First-principles data

Within DFT-r2SCAN, Zn₂Au₄MgCa [R-3m] is found to have an electrons per atom (filled shells, Au 5d) of 9.8, a band centre from the Fermi level (filled shells, Au 5d) of -4.86 eV, an electrons per atom (filled shells, Zn 3d) of 10 and a band centre from the Fermi level (filled shells, Zn 3d) of -7.62 eV.

Within DFT-HSE06, HfK₄S₄ [P-1] is found to have a computed least direct gap of 4.17 eV, a computed band gap with spin-orbit coupling of 4.12 eV and a computed least direct gap with spin-orbit coupling of 4.17 eV.

Within DFT-r2SCAN, HfMnCuSe₄ [Imma] is found to have a field gradient Vzz (Cu) of -1.52 ×10²¹ V/m², a field gradient's asymmetry (Cu) of 0.90, a quadrupole coupling size (Cu) of 8.07 MHz, a highest NQR line (Cu) of 4.54 MHz, a field gradient Vzz (Mn) of 1.33 ×10²¹ V/m² and a field gradient's asymmetry (Mn) of 0.06.

Within DFT-r2SCAN, Rh₄HfSc₂Y [R-3m] is found to have a states at the Fermi level per eV per atom of its element (Y 4d) of 0.41, a states at the Fermi level per eV per atom of its element (Sc 3d) of 0.40, a states at the Fermi level per eV per atom of its element (Hf 5d) of 0.50 and a states at the Fermi level per eV per atom of its element (Rh 4d) of 0.57.

Sc3Mg2 [P4/mmm] was studied in DFT-r2SCAN, where its elastic constant (C11) equals 72.5 GPa, its elastic constant (C12) equals 36.2 GPa, its elastic constant (C13) equals 49.6 GPa, its elastic constant (C33) equals 60.1 GPa, its elastic constant (C44) equals 59.2 GPa and its elastic constant (C66) equals 51.8 GPa.

TaCsB₂O₆ [Pmn2₁] was studied in DFT-r2SCAN, where its distance to the next valence band equals 0.00 eV.

Within r2SCAN+U, CrMnY₂O₆ [P2₁/c] is found to have a largest spin moment within a sphere of 3.29 μB and a best other order less best altermagnet of -1.6 meV per magnetic atom.

RbCaCoH6 [F-43m] was studied in DFT-r2SCAN, where its r2SCAN gap without the coupling equals 2.38 eV.

Rh₃TaTi₄ [P4/mmm] was studied in DFT-r2SCAN, where its mean Bader charge (Ti) equals 1.31 e, its mean Bader charge (Ta) equals -0.79 e and its mean Bader charge (Rh) equals -1.48 e.

Within r2SCAN+rVV10, U₂AcCs₃Te₆ [C2/m] is found to have a mean Bader basin volume (Cs) of 41.2 Å³, a mean Bader basin volume (Ac) of 27.8 Å³, a mean Bader basin volume (U) of 25.2 Å³ and a mean Bader basin volume (Te) of 51.9 Å³.

Within r2SCAN+U, NiLi₂SiO₄ [Pc] is found to have an electron density of states mass of 20 m_e, an effective density of conduction states at 300 K of 2.3e+21 per cm³, a distance to the next conduction band of its spin of 0.00 eV, a hole mass of 9.8 m_e, a hole density of states mass of 6.8 m_e and an effective density of valence states at 300 K of 4.4e+20 per cm³.

Y₆As₅ [C2/m] was studied in r2SCAN+rVV10, where its mean Bader charge (Y) equals 1.64 e and its mean Bader charge (As) equals -1.93 e.